| formula | space group | observed | theory | remark | result |
|---|---|---|---|---|---|
| 4H-SiC–Al2Si2O7 interface | - | - | r²SCAN with hybrid band edges | a learned potential made the glass; this method failed a lab check: barrier for electrons | conduction band offset (barrier for electrons) 1.87 eV |
| F-43m AlSb(111)B with a Fm-3m Pt(111) overlayer, coincidence cell 3 | - | Pt on AlSb: Schottky barrier for holes 0.58 eV (p-type) | r²SCAN+rVV10 with HSE06 band edges | this method failed a lab check: a barrier's change between two metals on one substrate | n-type SBH 0.833 eV; p-type SBH 0.721 eV |
| P63/mcm Ti5Si3(10-10) on a P42/nmc HfO2(100) substrate, coincidence cell 2 | - | - | r²SCAN+rVV10 | - | closest atomic contact across the interface 1.99 Å; interfacial dipole shift 1.69 eV |
| P42/mnm TiO2(101) with a Pbcn Mo2C(010) overlayer | - | - | r²SCAN+rVV10 with HSE06 band edges | this method failed a lab check: a barrier's change between two metals on one substrate | n-type SBH 0.730 eV; p-type SBH 2.64 eV |
| Im-3m Fe(100) on a Fm-3m NaI(100) substrate | - | - | r²SCAN+rVV10 | - | closest atomic contact across the interface 3.09 Å; interfacial dipole shift 0.881 eV |
| Fm-3m NaCl(100) on a Cmce P(010) substrate, coincidence cell 2 | - | - | r²SCAN+rVV10 | - | interface separation energy 0.250 J m⁻²; closest atomic contact across the interface 3.52 Å; interfacial dipole shift -0.0443 eV |
| Fm-3m TiN(100) on a Fm-3m AgBr(100) substrate | - | - | r²SCAN+rVV10 | this method failed a lab check: work of separation | interface separation energy 0.903 J m⁻² |
| P-3m1 MgCl2(0001) on a C2221 Y3TaO7(110) substrate | - | - | r²SCAN+rVV10 | - | interface separation energy 0.536 J m⁻²; closest atomic contact across the interface 1.93 Å; interfacial dipole shift 0.531 eV |
| Pm-3m YbHg(110) on a Pnnm RuSb2(110) substrate | - | - | r²SCAN+rVV10 | - | closest atomic contact across the interface 2.93 Å; interfacial dipole shift -0.929 eV |
| Fm-3m Ag(111) on a R-3m Sr3V2O8(0001) substrate | - | - | r²SCAN+rVV10 | - | closest atomic contact across the interface 2.65 Å; interfacial dipole shift 2.06 eV |
| interface of CaxPb1−xTiO3 (x = 0.5) with NaTaxSb1−xO3 (x = 0.25), pseudomorphic on CaTiO3(001) | - | - | a dielectric-dependent hybrid + spin-orbit coupling | this method failed a lab check: barrier for electrons | conduction band offset ΔEc (positive if lower in Ca0.5Pb0.5TiO3) 0.291 eV |
| Y2O2(O2) | P31m | - | r2SCAN | - | rigidity modulus 63 GPa; tensile modulus 167 GPa |
| interface between Ta(110) and rutile-structured TiO2(101) | - | - | r²SCAN+rVV10 | this method failed a lab check: a work of adhesion's change between two substrates | work of interfacial separation per unit area 2.94 J m⁻²; effective work of adhesion min(W_sep, 2γ_metal) 2.94 J m⁻²; Young contact angle θY 88.5 degrees |
| Cmcm ScGe(001) on P63mc GaN(10-10) | - | - | r²SCAN+rVV10 | this method failed a lab check: work of separation | interface separation energy 2.01 J m⁻² |
| P-31m Ta2N(10-10) on a P63mc GaN(10-10) substrate | - | - | r²SCAN+rVV10 | this method failed a lab check: work of separation | interface separation energy 2.97 J m⁻² |
| interface between Ru(0001) and Ta2C(01−12) | - | - | r²SCAN+rVV10 | - | work of interfacial separation per unit area 4.49 J m⁻²; effective work of adhesion min(W_sep, 2γ_metal) 4.49 J m⁻²; Young contact angle θY 67.4 degrees; interfacial spacing d 1.92 Å |
| R-3m Pt3Te4(0001) on a P-3m1 MgO2H2(0001) substrate | - | - | r²SCAN+rVV10 | this method failed a lab check: work of separation | interface separation energy 0.257 J m⁻² |
| Fd-3m ZrW2(110) on F-43m AlP(110) | - | - | r²SCAN+rVV10 with HSE06 band edges | this method failed a lab check: a barrier's change between two metals on one substrate | n-type SBH 0.498 eV; p-type SBH 1.77 eV |
| P63mc PbI2(0001) [4H polytype]/Pnma Sb2Se3(100) interface | - | - | r²SCAN+rVV10 with HSE06 band edges | - | valence band offset ΔEv (positive if lower in Sb2Se3) -1.07 eV; conduction band offset ΔEc (positive if lower in Sb2Se3) -0.214 eV |
| R-3 ZnPdF6(0001) on R-3c Al2O3(0001), fit 2 | - | - | r²SCAN+rVV10 with HSE06 band edges | - | valence band offset ΔEv (positive if lower in Al2O3) -2.11 eV; conduction band offset ΔEc (positive if lower in Al2O3) -6.40 eV |
| P-3m1 MgI2(0001)/P4/n SrBr2(110) interface | - | - | r²SCAN+rVV10 with HSE06 band edges | - | valence band offset ΔEv (positive if lower in SrBr2) 0.334 eV; conduction band offset ΔEc (positive if lower in SrBr2) -1.04 eV |
| Pm-3m LaZn(111) on P42/mnm GeO2(101) | - | - | r²SCAN+rVV10 | - | closest atomic contact across the interface 2.17 Å; interfacial dipole shift -2.24 eV |
| BL MnPSe3 | - | - | r²SCAN+rVV10 | this method failed a lab check: work of separation | separation work 0.256 J m⁻² |
| Fm-3m SrTe(100)/I4/mmm Sr4P2O(001) interface | - | - | r²SCAN+rVV10 with HSE06 band edges | - | valence band offset ΔEv (positive if lower in Sr4P2O) 0.0168 eV; conduction band offset ΔEc (positive if lower in Sr4P2O) 0.309 eV |
| R-3 NaBiO3(0001) on a R-3c Al2O3(0001) substrate | - | - | r²SCAN+rVV10 | - | interface separation energy 1.28 J m⁻²; closest atomic contact across the interface 1.92 Å; interfacial dipole shift -2.43 eV |
| Bi13Sc26La | P4mm | - | r²SCAN+rVV10 | the magnetic order is undecided | total magnetic moment per atom 0.19 μB per atom |
| interface between Cu3Au(111) and Ta2O5(111) | - | - | r²SCAN+rVV10 | this method failed a lab check: a work of adhesion's change between two substrates | work of interfacial separation per unit area 0.830 J m⁻²; effective work of adhesion min(W_sep, 2γ_metal) 0.832 J m⁻²; Young contact angle θY 119 degrees |
| interface between Ti(0001) and BaO-terminated BaZrO3(001) | - | - | r²SCAN+rVV10 with HSE06 band edges | - | n-type SBH 0.407 eV |
| trinickel aluminide | I4/mmm | Ni3Al (Pm-3m): formation enthalpy -150.8 kJ/mol (298 K) | r2SCAN | - | E_form -0.37 eV/atom |
| BaSnO3/PbZr0.25Sn0.75O3 on BaSnO3(001) | - | - | a dielectric-dependent hybrid + spin-orbit coupling | - | valence band offset ΔEv (positive if lower in PbZr0.25Sn0.75O3) -1.01 eV; computed band gap Eg of BaSnO3 3.03 eV; computed band gap Eg of PbZr0.25Sn0.75O3 3.41 eV |
| interface between Ni(111) and LiF(001) | - | - | r²SCAN+rVV10 with HSE06 band edges | - | n-type SBH 6.44 eV |
| In2Se3-tet on GaS | - | - | r²SCAN+rVV10 | - | adhesion energy 11.9 meV/Å²; vdW gap width 3.54 Å; dipole-induced potential step at the interface 0.0276 eV |